Q: What does DFT-r2SCAN give for the Pt$_8$Ti (301) surface in I4/mmm (outermost layer Pt8Ti, subsurface Pt8Ti)?
A: The outer atoms move out from slab middle (Ti) is -0.14 Å.

Q: What does DFT-r2SCAN give for the Al$_3$As$_2$CuSe$_2$ (001) surface in P-4m2 (outermost layer a half layer of Cu, subsurface Se)?
A: The outer atoms move out from slab middle (Cu) is -1.21 Å.

Task: estimate the DFT-r2SCAN result for the TeZr$_3$ (100) surface in I-4 (outermost layer Zr, subsurface Te).
Answer: outer atoms move out from slab middle (Zr) -0.36 Å

Task: estimate the DFT-r2SCAN result for the IrLaSi (110) surface in P2$_1$3 (outermost layer La, subsurface IrLaSi).
Answer: outer atoms move out from slab middle (La) -0.30 Å

Task: estimate the DFT-r2SCAN result for the (10-12) surface of Sc3As2S in P-3m1 (ending in Sc3As2S over Sc3As2S).
Answer: outer atoms move out from slab middle (As) 0.15 Å and outer atoms move out from slab middle (S) -0.01 Å

Q: What does DFT-r2SCAN give for the AlC$_4$LiN$_8$Sr$_2$ (001) surface in C2/c (outermost layer a half layer of N, subsurface C)?
A: The outer atoms move out from slab middle (N) is -0.45 Å.

Q: What does r²SCAN+rVV10 give for the C$_8$HN$_4$O$_2$Rb (001) surface in P2$_1$/c (outermost layer N, subsurface C)?
A: The outer atoms move out from slab middle (N) is -0.22 Å.

Q: What does DFT-r2SCAN give for the (101) surface of Ba2CaCu2HgO6 in P4/mmm (ending in CuO over Ba)?
A: The outer atoms move out from slab middle (O) is 0.12 Å and the outer atoms move out from slab middle (Cu) is -0.03 Å.

Task: estimate the DFT-r2SCAN result for the H-lanthanum orthoborate (001) surface (outermost layer 2 O, subsurface La).
Answer: outer atoms move out from slab middle (O) -0.04 Å

Q: What does DFT-r2SCAN give for the Ca$_4$GaNbO$_8$ (10-2) surface in P2$_1$/c (outermost layer Ca, subsurface O)?
A: The outer atoms move out from slab middle (Ca) is -0.26 Å.

Q: What does DFT-r2SCAN give for the Sc$_3$Se$_4$ (201) surface in Cmmm (outermost layer Sc$_3$Se$_4$, subsurface Sc$_3$Se$_4$)?
A: The outer atoms move out from slab middle (Sc) is -0.18 Å.

Task: estimate the DFT-r2SCAN result for a (10-14) slab of Ca$_2$NBr (calcium nitride bromide) in R-3m (outermost layer Ca, subsurface NBr).
Answer: outer atoms move out from slab middle (Ca) -0.13 Å

Q: What does r²SCAN+rVV10 give for the (001) surface of claudetite II (As2O3) in P21/c (ending in AsO over AsO and O)?
A: The outer atoms move out from slab middle (O) is 0.00 Å and the outer atoms move out from slab middle (As) is 0.00 Å.

Q: What does r²SCAN+U give for the (010) surface of CrSiF6 in P-1 (ending in F over 2 F)?
A: The outer atoms move out from slab middle (F) is -0.04 Å.

Q: What does DFT-r2SCAN give for the (20-1) surface of Ba3Zn4Si2 in C2/m (ending in Zn over Ba)?
A: The outer atoms move out from slab middle (Zn) is 0.02 Å.

Task: estimate the DFT-r2SCAN result for the Ba$_2$Ge$_2$MgO$_7$ (100) surface in P-42$_1$m (outermost layer O, subsurface Ba).
Answer: outer atoms move out from slab middle (O) -0.10 Å

Q: What does DFT-r2SCAN give for the juangodoyite C$_2$CuNa$_2$O$_6$ (100) surface in P2$_1$/c (outermost layer NaO, subsurface O)?
A: The outer atoms move out from slab middle (Na) is -0.45 Å and the outer atoms move out from slab middle (O) is -0.20 Å.

Q: What does DFT-r2SCAN give for the As$_2$CaGa$_2$O$_7$ (10-14) surface in R32 (outermost layer O, subsurface Ga, O and O)?
A: The outer atoms move out from slab middle (O) is -0.12 Å.

Q: What does DFT-r2SCAN give for the GaMg$_8$ (110) surface in I4/mmm (outermost layer 3 Mg, subsurface Mg$_2$Ga)?
A: The outer atoms move out from slab middle (Mg) is -0.04 Å.

Task: estimate the DFT-r2SCAN result for the tetragonal dimagnesium titanate (110) surface (outermost layer a half layer of Mg, subsurface MgTiO$_3$).
Answer: outer atoms move out from slab middle (Mg) -0.87 Å

Q: What does DFT-r2SCAN give for the (001) surface of Zr(SeO3)2 in P21/c (ending in Se (out of SeO) over O, O (out of SeO), O, Zr, O, SeO, O, O, SeO and O)?
A: The outer atoms move out from slab middle (Se) is -0.25 Å.

Q: What does DFT-r2SCAN give for the In$_2$NTi$_6$ (101) surface in I4/mmm (outermost layer Ti, subsurface Ti$_2$In)?
A: The outer atoms move out from slab middle (Ti) is -0.04 Å.

Task: estimate the DFT-r2SCAN result for the Ba$_2$CuF$_6$ (311) surface in Cmce (outermost layer F, subsurface 2 F).
Answer: outer atoms move out from slab middle (F) -0.29 Å

Task: estimate the DFT-r2SCAN result for the CaO$_6$SrTi$_2$ (210) surface in Pmc2$_1$ (outermost layer O, subsurface O, O and SrCaTi$_2$).
Answer: outer atoms move out from slab middle (O) 0.33 Å